Calculated properties

At the RPA@PBEsol level, cubic ScIrCoSi (F-43m) (remark: doubtful: it includes the strain energy of another functional's geometry) shows a formation enthalpy of -0.65 eV atom⁻¹.